According to PET-OMAD-S+D3(BJ) (machine-learned potential), BiNbLi2O6 (R-3) has an atomic volume of 11.0 Å^3/atom. At the r²SCAN level, PbBaO3 (Imma) (uniaxially strained by -1.5% along [100]) shows a calculated minimum direct band gap of 0.269 eV.